Calculated properties

Calculations on O-deficient orthorhombic Pca2_1 Hf₀.₅Zr₀.₅O₂ with uncompensated vacancies on 1.56% of the O sites ((111)-oriented film, ε = +2% (biaxial), one Hf₁₆Zr₁₆O₆₃ special quasirandom structure, monodomain, x1 along the long cell axis, x3 along P referenced to fluorite) with GGA-PBEsol (remark: not checked against measurements) yield an elastic constant C44 of 80 GPa, an elastic constant C55 of 70 GPa and an elastic constant C66 of 111 GPa.
With PBE0-D3(BJ)//ωB97X-D3(BJ), we obtain for the gas-phase dissociative electron attachment e⁻ + Co(C2Me2)(CO)(NO) → Co(CO)(NO)⁻ + MeC≡CMe (C2Me2: 2-butyne) (remark: not checked against measurements) a thermochemical threshold energy at 0 K of 0.19 eV.
With RPBE-D3//r²SCAN+rVV10, we obtain for PH₃ adsorbed on H-terminated Si(100)-(2×1) with one H per dimer atom (molecular adsorbate, areal density 0.85 nm⁻²) (remark: not checked against measurements) an adsorption energy (negative if bound) of -0.17 eV.
With ωB97M-V//ωB97X-D3(BJ), we obtain for gaseous Co(O)H⁻ (anion of: hydridooxocobalt) a ground-state spin multiplicity of 4.
With r²SCAN, we obtain for LaPt₂B₂C (#139) (r2SCAN-relaxed structure) a ballistic conductance per area (across the (001) plane) of 0.623 ×10¹⁵ S/m², a ballistic conductance per area (across the (100) plane) of 0.528 ×10¹⁵ S/m², a ballistic conductance per area (across the (110) plane) of 0.549 ×10¹⁵ S/m², a ballistic conductance per area (across the (101) plane) of 0.549 ×10¹⁵ S/m² and a ballistic conductance per area (across the (111) plane) of 0.564 ×10¹⁵ S/m².
Calculations on fluorinated monoclinic HfO2(001), with 7.6 bridging F per nm² (surface area of 1.05 nm² per cell) with r²SCAN+rVV10 yield a highest occupied level of the slab (relative to vacuum) of -8.08 eV and a lowest unoccupied level of the slab (relative to vacuum) of -3.29 eV.
With r²SCAN, we obtain for a Ga vacancy near the interface of Al2O3 on GaN(0001) (depth 6.1 Å in GaN, interface 1 = Ga-polar (0001) GaN meeting Al₂O₃, 4 N nearest neighbours) (remark: one site in one model; one charge is only metastable; the defect moves or rebonds away from this site; the same calculation in HSE06 missed its lab check) a transition level above valence band of GaN (+4/+3) of -0.45 eV.
With ωB97X-D3(BJ), we obtain for the reactant complex of the gas-phase silylation RhCl(CO)2 + Si2H6 → Rh(SiH3)(CO)2 + SiH3Cl (singlet) an entropy at 298 K and 1 bar relative to the separated reactants of -158.0 J/(mol K), a Rh-H distance (additional bond between the two reactants) of 1.70 Å, a Rh-H Mayer bond order (additional bond between the two reactants) of 0.40 and a total Hirshfeld charge on the first reactant's atoms of -0.02 e.
Calculations on the reaction O-H* + Ru(tmm)(CO)3 → O-Ru(CO)3(tmm·H)* (Ru(tmm)(CO)3 = tricarbonyl(trimethylenemethane)ruthenium) at a full inhibitor layer of ethanol (bound by EtOH + OH* → C2H5O* + H2O; 5.4 per nm²), less one molecule per cell, on amorphous Al2O3 with 7.2 OH per nm² (1.11 nm² cell) with r²SCAN+rVV10 (remark: one patch of a glass that a learned potential made; the slab has a lower form) yield a reacting H-C distance at the transition state of 1.37 Å, a reacting Ru-O distance at the transition state of 2.14 Å, a reacting O-H distance at the transition state of 1.21 Å and a reacting Ru-C distance at the transition state of 3.29 Å.
Calculations on pentakis(dimethylamido)tantalum adsorbed on a full inhibitor layer of bis(dimethylamino)dimethylsilane (bound by SiMe2(NMe2)2 → SiC4H12N* + C2H6N*; 1.3 per nm²), less one molecule per cell, on W(110) (clean surface) (A = 1.48 nm² per cell) with rev-vdW-DF2//r²SCAN+rVV10 (remark: not checked against measurements; its electronic state is in doubt) yield a molecular adsorption energy (negative if bound) of -1.04 eV.
With ωB97X-D3(BJ), we obtain for gaseous CrMe⁺ (quintet, cation of: methylchromium) a Cr-C distance of 2.002 Å.
With optB88-vdW//rev-vdW-DF2, we obtain for the surface step CHOH(ads) → CH(ads) + OH(ads) on CsCl-structured RuSi(110) with mixed Ru/Si termination (remark: not checked against measurements) a reaction energy (each species adsorbed separately) of -0.67 eV.
With BEEF-vdW on rescaled rev-vdW-DF2 geometries, we obtain for Ag substituting for one Co atom at a depth of 2.1 Å in Al/Co-terminated CoAl(110) (remark: the same calculation in rev-vdW-DF2 missed its lab check on pure metals; run without spin, though it may be magnetic) a substitution energy (Ag taken from solid Ag, Co returned to ferromagnetic solid Co) of 1.61 eV and a segregation energy (from the like site 4.1 Å deep, negative if this site is favored) of -0.55 eV.
Calculations on the gas-phase abstraction Pt(MeCp)(CH3)3 + H → Pt(cyclo[C(CH2)CHCHCHCH])(CH3)3 + H2 with r²SCAN-D4//ωB97X-D3(BJ) (remark: the same calculation in ωB97M-V missed its lab check on transition metals' reaction enthalpies) yield a reaction enthalpy at 298 K of -68.0 kJ/mol.
With ωB97X-D3(BJ), we obtain for gaseous MnI (name: manganese monoiodide) a Hirshfeld charge on the Mn atom of 0.30 e, a Hirshfeld charge on the I atom of -0.30 e, a Hirshfeld spin population on the Mn atom of 5.79 and a Hirshfeld spin population on the I atom of 0.21.
Calculations on the reaction N-H* + Hf(MeCp)2Me2 → N-Hf(MeCp)2Me* + CH4 (Hf(MeCp)2Me2 = dimethylbis(methylcyclopentadienyl)hafnium) at a full inhibitor layer of acetylacetone (enol) (bound by Hacac + NH2* → C5H7O2* + NH3; 3.4 per nm²) on non-crystalline Si₃N₄ with 4.3 surface NH₂ and 4.3 surface NH per square nanometer (surface cell area 1.16 nm², p = 10 Pa) with transition-state theory on HSE06-D3(BJ)//r²SCAN+rVV10 (remark: not checked against measurements; from a constrained structure, not a true saddle; its edge-sharing tetrahedra may be unusually reactive; one patch of a glass that a learned potential made; the final products' energy is unknown; the slab has a lower form; with estimated vibrations) yield a log10 of the net rate per site in s⁻¹, ignoring competing reactions (150 °C) of -97.0, a log10 of the net rate per site in s⁻¹, ignoring competing reactions (250 °C) of -79.1 and a log10 of the net rate per site in s⁻¹, ignoring competing reactions (350 °C) of -66.9.
With GGA-PBEsol, we obtain for BaAg₂Ge₂ (#139) (r2SCAN-relaxed structure) a product ρλ of resistivity and mean free path (constant mean free path, along a) of 18.5 ×10⁻¹⁶ Ω m², a product ρλ of resistivity and mean free path (constant mean free path, along c) of 11.1 ×10⁻¹⁶ Ω m² and a product ρλ of resistivity and mean free path (constant mean free path, from the conductivity's mean over directions) of 15.2 ×10⁻¹⁶ Ω m².
Calculations on W interstitial migration in TiSi₂ (#70) (a is the shortest and c the longest lattice vector) with RPBE on r²SCAN geometries (remark: not checked against measurements) yield a migration barrier (in all three dimensions) of 1.23 eV, a solution energy at the highest saddle (against bulk W) of 4.36 eV, an energy of the true interstitial above the lowest form, where it takes a host atom's site of 0.29 eV and a migration barrier as a true interstitial, never resting on a host atom's site of 0.94 eV.
Calculations on the gas-phase reaction Si(NMe2)3(OtBu) → Si(NMe2)3(OH) + Me2C=CH2 with ωB97M(2)//PBE0-D3(BJ) (remark: not checked against measurements) yield a reaction enthalpy at 298 K of 63.6 kJ/mol.
With optB88-vdW//rev-vdW-DF2, we obtain for the loss of one O atom from adsorbed MoOBr₃ to the Mo(111) surface, leaving MoBr₃* and O* (remark: this method puts whole depositions too far uphill) a reaction energy (each species adsorbed separately) of -1.51 eV.
With r²SCAN, we obtain for N on O's site next to N on O's site in rutile GeO2 (P42/mnm) (charge +2) (remark: such values missed their lab check) an initial-state Ge 2p binding-energy shift from the perfect crystal (one atom 3.2 Å from the defect's centre) of 0.77 eV, an initial-state O 1s binding-energy shift from the perfect crystal (one atom 3.5 Å from the defect's centre) of 0.66 eV, an initial-state O 1s binding-energy shift from the perfect crystal (one atom 3.6 Å from the defect's centre) of 0.64 eV, an initial-state O 1s binding-energy shift from the perfect crystal (one atom 3.7 Å from the defect's centre) of 0.85 eV and an initial-state O 1s binding-energy shift from the perfect crystal (one atom 4.5 Å from the defect's centre) of 0.98 eV.
With RPBE ΔSCF on r²SCAN+rVV10 geometries, we obtain for an O atom (bonded to H and O) of intact adsorbed H2O2 on NiSi(010) (clean surface, Pnma indexing, b = shortest axis) (surface coverage 0.89 nm⁻²) (remark: not checked against measurements; the thin slab distorts; the surface is metastable, as it has a lower form; at best metastable, as a reacted form is lower) a core-level O 1s binding-energy shift (relative to O bonded to H and O in gaseous H2O2, after adding the adsorbate-free surface's work function) of -4.66 eV.
Calculations on the ZrCl₃⁺ + OAc⁻ channel in the electron-impact ion-pair dissociation of gas-phase ZrCl₃(OAc) with PBE0-D3(BJ)//ωB97X-D3(BJ) (remark: not checked against measurements) yield a thermochemical threshold energy at 0 K of 9.90 eV.
With r²SCAN+rVV10, we obtain for Dy-doped tetragonal (P42/nmc) HfO₂ with Dy on 18.8% of cation sites and compensating vacancies on 4.69% of O sites (zero pressure, one Hf₂₆Dy₆O₆₁ SQS) (remark: this method missed its lab check; the tetragonal cell is distorted, and is tetragonal only on average; nearer to cubic than to tetragonal) a mean static permittivity (at fixed strain) of 28.7, a lowest principal static permittivity (at fixed strain) of 25.1, a middle principal static permittivity (at fixed strain) of 26.1 and a highest principal static permittivity (at fixed strain) of 34.8.